{"compound": "TiNb5SnTe", "space_group": "Fmmm", "method": "r2SCAN+rVV10", "V/N [A^3/atom]": 18.2}
{"compound": "TaNiB2", "space_group": "C2/m", "method": "DFT-PBEsol", "bulk elastic modulus [GPa]": 296}
{"compound": "Zr3ON", "space_group": "R-3", "method": "DFT-r2SCAN", "V/N [A^3/atom]": 14.4}
{"compound": "LiCu2TaS4", "space_group": "P-42m", "method": "DFT-HSE06", "theoretical E_gap [eV]": 2.89}